Simulation summary

At the rigid-ion Morse (force field) level, Mg3Zn5O8 (Imm2) (+0.75% biaxial strain in the (010) plane) shows a volume of 12.4 Å^3/atom.
At the PW91 level, tetragonal HfN2Zr (P4/mmm) (remark: without LO-TO splitting) shows an ω_max(Γ) of 499 1/cm.
At the PET-MAD-S 1.6 (machine-learned potential) level, tetragonal NbO5Ta (I4mm) shows a volume of 18.8 Å^3/atom.
At the PBEsol level, orthorhombic AuN3Si2 (Cmc2_1) (under biaxial strain of +1.2% in the (100) plane) shows a strain energy Es of 2.622 meV atom⁻¹ and a direction-averaged in-plane stress σip (positive for tension) of 3.597 GPa.
According to EAM (force field), orthorhombic AgCoCu2 (Pmm2) (uniaxial [001] strain of -0.8%) has a volume of 13.3 Å^3/atom.
At the PBEsol level, rhombohedral Th2Zn17 (R-3m) (constrained to the Th2Co17 lattice) shows an average nearest-neighbor distance of 2.418 Å and a first-shell ⟨d⟩ at the Zn site of 2.489 Å.
At the WC level, hcp Ru (P63/mmc) (at 6 GPa) shows a softest optical mode frequency at q = 0 (negative if unstable) of 202.2 1/cm.
According to LDA, tetragonal Au2InZr2 (P4/mbm) (constrained to the Zr2Ni2In lattice) has a N(E) within ~0.2 eV of EF of 0.521 states/eV per atom.